Simulation summary

Crystal; System; Theory; Remark; Result
PtSe2 (top)/ZrS2 (bottom) bilayer with antiparallel alignment and AbC BaC stacking; stacking sequence read from the bottom up, capital letters denote anions, lattice-matched by strain; optB86b-vdW; not checked against measurements; "electrostatic potential step Δφ across the slab (vacuum above minus below) -74.8 mV; interlayer shear frequency ωS in the rigid-layer model 13.3 1/cm; interlayer breathing mode of rigid layers 30.7 1/cm"
bilayer of WSSe (S-W-Se from the bottom) on MoSe2 midway between AbA BaB and AbA CbC stacking; stacking sequence read from the bottom up, capital letters denote anions, lattice-matched by strain; HSE06-D3(BJ) on r2SCAN+rVV10 geometries; not checked against measurements; electrostatic potential step Δφ across the slab (vacuum above minus below) 712.7 mV
a bilayer of WSSe (S-W-Se from the bottom) on MoSSe (S-Mo-Se from the bottom) midway between AbA BcB and AbA CaC stacking; sites lettered from the bottom, anions in capitals, strained to a common lattice; rev-vdW-DF2; not checked against measurements; electrostatic potential step Δφ across the slab (vacuum above minus below) 1414.2 mV
a 4-layer stack of MoS2 in AbA BaB AcA CaC stacking; sites lettered from the bottom, anions in capitals; HSE06-D3(BJ) on r2SCAN+rVV10 geometries; not checked against measurements; "electrostatic potential step Δφ across the slab (vacuum above minus below) -51.8 mV; 2D polarization Pz (+z upward, normal to the layers) -0.459 pC/m"
an antiparallel bilayer of GaS on H-MoTe2 in AbA AccA stacking; sites lettered from the bottom, anions in capitals, strained to a common lattice; HSE06-D3(BJ) on r2SCAN+rVV10 geometries; not checked against measurements; electrostatic potential step Δφ across the slab (vacuum above minus below) 28.6 mV
AbbA CbA structure of the antiparallel (AP) bilayer with ZrSe2 above GaSe; stacking sequence read from the bottom up, capital letters denote anions, lattice-matched by strain; HSE06-D3(BJ) on r2SCAN+rVV10 geometries; not checked against measurements; electrostatic potential step Δφ across the slab (vacuum above minus below) -47.0 mV
antiparallel bilayer of InSe in AbbA BaaB stacking; stacking notation starts at the bottom, capitals mark anions; rev-vdW-DF2 in Quantum ESPRESSO on VASP's geometries; not checked against measurements; electrostatic potential step Δφ across the slab (vacuum above minus below) -0.3 mV
5-layer stack of BN in Ab Bc Ab Ba Ac stacking; stacking notation starts at the bottom, capitals mark anions; HSE06-D3(BJ) on r2SCAN+rVV10 geometries; not checked against measurements; "electrostatic potential step Δφ across the slab (vacuum above minus below) 109.5 mV; 2D polarization Pz (+z upward, normal to the layers) 0.970 pC/m"
an antiparallel bilayer of CdBr2 on InSe in AbbA BaC stacking; sites lettered from the bottom, anions in capitals, strained to a common lattice; rev-vdW-DF2 in Quantum ESPRESSO on VASP's geometries; not checked against measurements; electrostatic potential step Δφ across the slab (vacuum above minus below) 56.7 mV
AbA BaC-stacked antiparallel heterobilayer of ZrS2 on H-MoTe2; stacking sequence read from the bottom up, capital letters denote anions, lattice-matched by strain; HSE06-D3(BJ) on r2SCAN+rVV10 geometries; not checked against measurements; electrostatic potential step Δφ across the slab (vacuum above minus below) -78.0 mV
antiparallel bilayer of SnSe2 on GaSe midway between AbbA BaC and AbbA CbA stacking; stacking sequence read from the bottom up, capital letters denote anions, lattice-matched by strain; optB86b-vdW; not checked against measurements; electrostatic potential step Δφ across the slab (vacuum above minus below) -87.8 mV
a parallel bilayer of HfSe2 on ZrSe2 in AbC AbC stacking; sites lettered from the bottom, anions in capitals, strained to a common lattice; HSE06-D3(BJ) on r2SCAN+rVV10 geometries; not checked against measurements; electrostatic potential step Δφ across the slab (vacuum above minus below) 30.9 mV
parallel bilayer of PtSe2 on HfSe2 midway between AbC AbC and AbC BcA stacking; stacking sequence read from the bottom up, capital letters denote anions, lattice-matched by strain; rev-vdW-DF2; not checked against measurements; electrostatic potential step Δφ across the slab (vacuum above minus below) -23.2 mV
an antiparallel bilayer of SnS2 on H-MoTe2 in AbA AcB stacking; sites lettered from the bottom, anions in capitals, strained to a common lattice; rev-vdW-DF2; "not checked against measurements; rough, as the gap is nearly or fully closed"; electrostatic potential step Δφ across the slab (vacuum above minus below) -216.1 mV
a bilayer of WSSe (S-W-Se from the bottom) on WSe2 in AbA BaB stacking; sites lettered from the bottom, anions in capitals, strained to a common lattice; rev-vdW-DF2 in Quantum ESPRESSO on VASP's geometries; "not checked against measurements; a Janus layer's step is sensitive to this code's pseudopotentials"; electrostatic potential step Δφ across the slab (vacuum above minus below) 566.6 mV
antiparallel bilayer of H-WTe2 on H-MoTe2 in AbA CbC stacking; stacking sequence read from the bottom up, capital letters denote anions, lattice-matched by strain; optB86b-vdW; not checked against measurements; "electrostatic potential step Δφ across the slab (vacuum above minus below) 41.0 mV; interlayer shear frequency ωS in the rigid-layer model 8.9 1/cm; interlayer breathing mode of rigid layers 20.8 1/cm"